With r2SCAN on HSE06 geometries, we obtain for a F<sub>i</sub> center in bixbyite diindium trioxide in Ia-3 (defect charge 0, electron spin 1/2, point symmetry ~C1) a net spin on all the F atoms of 0.09 electrons, a net spin on all the In atoms of -0.02 electrons and a net spin on all the O atoms of 0.93 electrons.

With r2SCAN on HSE06 geometries, we obtain for N<sub>O</sub>-F<sub>O</sub> in beta-gallium sesquioxide in C2/m (S = 1/2 center of charge +1 and roughly C1 symmetry, on one O site coordinated by 3 Ga at 1.91 Å on average and another by 3 Ga at 1.87 Å on average) a net spin on all the F atoms of 0.00 electrons, a net spin on all the Ga atoms of -0.02 electrons, a net spin on all the N atoms of 0.87 electrons and a net spin on all the O atoms of 0.15 electrons.

Calculations on H<sub>i</sub>-F<sub>i</sub> in alpha-quartz silicon(IV) oxide in P3<sub>2</sub>21 (defect charge -1, electron spin 1/2, point symmetry ~C1) with DD-PBE0 on HSE06 geometries (remark: this charge is never the stable one) yield a net spin on all the F atoms of 0.01 electrons, a net spin on all the H atoms of 0.83 electrons, a net spin on all the O atoms of 0.16 electrons and a net spin on all the Si atoms of 0.00 electrons.

With HSE, we obtain for F<sub>i</sub>-F<sub>O</sub> in monoclinic indium gallium zinc oxide in P2/m (Ga and Zn ordered in rows, charge +2, spin 1, on the O site with 2 Ga and 2 Zn at a mean 1.99 Å, about C1 symmetry) (remark: the defect's images may have set the spin's place) a net spin on all the F atoms of 0.02 electrons, a net spin on all the Ga atoms of -0.03 electrons, a net spin on all the In atoms of -0.01 electrons, a net spin on all the O atoms of 2.01 electrons and a net spin on all the Zn atoms of 0.01 electrons.